With DFT (r2SCAN), we obtain for Rh5Ga6 (Immm) a magnetic moment of 0.00 μB per atom.

Calculations on the neutral selenium vacancy in Cd2HgLa3Cs3Se9 (Cmcm) with r²SCAN+rVV10 yield a vacancy-induced change in total magnetic moment of 0.00 μB.

With r²SCAN+rVV10, we obtain for Ag2LaTl2Te4 (C2/m) a density ρ of 7.57 g cm⁻³, a ΔE vs. competing phases of 37 meV/atom, a cohesive energy per atom of 3.48 eV atom⁻¹ and a D(E_F) of 0.43 per eV per atom.

With r²SCAN+rVV10, we obtain for the (101) surface of NbCa2O4 (Pbam) a surface energy σ of 1.14 J m-2.